Simulation summary

HgSnAs₂ (space group Cm)
functional: PET-MAD-S 1.6 (machine-learned potential)
Hill shear modulus: 18.16 GPa
Hill-averaged Young's modulus: 49.07 GPa
Poisson's ratio ν_H in the Hill approximation: 0.351
longitudinal sound velocity v_l (polycrystalline): 3.421 km s⁻¹
transverse sound velocity v_t of the polycrystalline aggregate: 1.637 km s⁻¹
θ_D from the mean sound velocity: 178.9 K

LiCa₅Hg₅Sn (space group Imm2)
functional: MACE-MPA-0 (machine-learned potential)
Hill shear modulus: 16.51 GPa
Hill-averaged Young's modulus: 41.66 GPa
Poisson's ratio ν_H in the Hill approximation: 0.262
longitudinal sound velocity v_l (polycrystalline): 2.717 km s⁻¹
transverse sound velocity v_t of the polycrystalline aggregate: 1.544 km s⁻¹
θ_D from the mean sound velocity: 171.3 K

Pt2NiSn (space group P4/mmm)
functional: SevenNet-l3i5 (machine-learned potential)
Hill shear modulus: 50.60 GPa
Hill-averaged Young's modulus: 138.9 GPa
elastic constant C11: 238.4 GPa
elastic constant C12: 152.2 GPa
elastic constant C13: 146.7 GPa
elastic constant C33: 260.6 GPa

Co₄PdNi (space group P-6m2)
functional: MACE-MPA-0 (machine-learned potential)
Hill shear modulus: 88.46 GPa
Hill-averaged Young's modulus: 229.9 GPa
elastic constant C11: 325.1 GPa
elastic constant C12: 151.5 GPa
elastic constant C13: 101.8 GPa
elastic constant C33: 358.1 GPa

Fe₆Co (space group R-3m)
functional: MEAM (force field)
Hill shear modulus: 83.37 GPa
Hill-averaged Young's modulus: 217.7 GPa
elastic constant C11: 330.5 GPa
elastic constant C12: 127.8 GPa
elastic constant C13: 99.52 GPa
elastic constant C33: 365.4 GPa

Ti₆Co₅Cu (space group Immm)
functional: MACE-MPA-0 (machine-learned potential)
Hill shear modulus: 36.06 GPa
Hill-averaged Young's modulus: 100.5 GPa
Poisson's ratio ν_H in the Hill approximation: 0.393
longitudinal sound velocity v_l (polycrystalline): 5.540 km s⁻¹
transverse sound velocity v_t of the polycrystalline aggregate: 2.328 km s⁻¹
θ_D from the mean sound velocity: 329.8 K

V₃Ru₄Zn (space group R-3m)
functional: PET-OMat-S (machine-learned potential)
Hill shear modulus: 98.04 GPa
Hill-averaged Young's modulus: 256.8 GPa
elastic constant C11: 366.6 GPa
elastic constant C12: 160.6 GPa
elastic constant C13: 149.9 GPa
elastic constant C33: 369.7 GPa

Mg₂Ru₃O₈ (space group C2/m)
functional: SevenNet-l3i5 (machine-learned potential)
remark: doubtful: the cell is unstable against strain in DFT
Hill shear modulus: 25.42 GPa
Hill-averaged Young's modulus: 71.92 GPa
Poisson's ratio ν_H in the Hill approximation: 0.415
longitudinal sound velocity v_l (polycrystalline): 5.661 km s⁻¹
transverse sound velocity v_t of the polycrystalline aggregate: 2.162 km s⁻¹
θ_D from the mean sound velocity: 325.7 K